First-principles data

PtNi3GeSi3 (R3), neutral Ge monovacancy, 32-atom cell, from the pure elements; HSE (remark: doubtful: it includes the strain energy of another functional's geometry); formation energy: -1.36 eV